| Crystal | System | Functional | Remark | Result |
|---|---|---|---|---|
| diamond cubic Si | In at a substitutional site neighboring Pt at a substitutional site, charge -1, atom: Si with 3 Si at 2.31 to 2.35 Å and 1 Pt at 2.32 Å, 2.3 Å from the defect | PBEsol ΔSCF on r²SCAN geometries | such values missed their lab check; one k-point can split like atoms by about 0.3 eV; the frozen core may make Si's shifts 10 to 20% too large | Si 2p core-level shift (CLS) referenced to the ideal bulk crystal -0.86 eV |
| HfO₂/SiO₂ bilayer on (001) silicon | Si atom (bonded to 3 O at 1.63 to 1.65 Å and 1 Si at 2.47 Å; 1.4 Å from the defect's centre; 2.2 Å into the amorphous SiO2 from the Si/SiO2 interface at the channel's lower face) at an O vacancy (charge 0; 0.9 Å into the amorphous SiO2 from the Si/SiO2 interface at the channel's lower face) in a stack | r²SCAN ΔSCF on HSE06 geometries | atoms' shifts narrowly missed their lab check; one small model of the interface; the frozen core made Si's shifts 12% too large in test molecules; includes this model's interface dipole | binding-energy shift of the Si 2p photoemission line from its mean position in the defect-free Si interior 3.05 eV |